formula  case  functional  remark  ¹¹⁵In quadrupole coupling C_Q (eQV_zz/h) [MHz]  electric field gradient asymmetry parameter
amorphous InGaZnO4 (a-InGaZnO4)  In atom (bonded to 6 O; 3.66 Å from the defect) at an O vacancy holding one H (charge -1; as H on metal; the missing O was bonded to 1 In, 2 Ga and 1 Zn; nearest metals Ga at 1.8 Å, Ga at 2.1 Å, In at 2.3 Å, Zn at 2.4 Å and In at 3.7 Å)  DFT (r2SCAN)  such values missed their lab check, which had only other elements; a learned potential made the glass; metals trap two of the electrons, and in HSE06 such forms are almost never as stable as charge +1; the sign means little, as η is near 1  216  0.93